According to RPBE, trinickel aluminide (Ni3Al) (space group Pm-3m) (L12, (111)[-1-12] shear, remaining stress components relaxed to zero) (remark: the same calculation in PBEsol missed its lab check; in PBEsol an instability sets in before the peak) has an ideal shear strength (first peak of the true stress) of 15.3 GPa.